DFT results

crystal, space group, system, method, remark, computed band-gap energy [eV], experiment
rhombohedral ordered Ga0.75Al0.25Sb, "R3m, rhombohedral", "+3.38% shear, axes [0001] and [1-100]", LDA, doubtful: the gap is so narrow that the bands may be crossed or inverted, 0.12, -
omega-phase titanium, -, at 3 GPa, PBE, -, 0.00, "Ti (P63/mmc) at ambient pressure: band gap 0 eV (a metal, no gap)"
cubic ordered Mg0.75Zn0.25O, "Pm-3m, cubic", -, GW (G0W0 from PBE), -, 4.46, -
tetragonal ScTaO4 (scandium tantalate), "P-4m2, tetragonal", in the YTaO4 lattice, GW (G0W0 from PBE), -, 3.93, -